Q: What does LDA (VWN) give for AuCuGa2O4 (space group P-6m2, no. 187) (remark: doubtful: the gap is so narrow that the bands may be inverted)?
A: The average electron effective mass is 0.44 mₑ.

Task: estimate the DFT-r2SCAN result for Li4CuSi (space group P4/mmm, no. 123).
Answer: volumetric mass density 1.748 g cm⁻³, nearest-neighbor distance averaged over all atoms 2.620 Å, unit cell dimension a 4.252 Å, lattice parameter c 6.270 Å and mean Li-site bond distance (CN = 10) 2.887 Å

Q: What does DFT-HSE06 give for C15 NbCo2 (space group Fd-3m) (+3% uniaxial strain along [111], other dimensions held)?
A: The lowest ω_opt(Γ) (< 0 if imaginary) is -106.4 cm-1.

Q: What does DFT-PBEsol give for Hf2NSe (space group R3m, no. 160)?
A: The ρ(300 K) is 53.0 μΩ cm.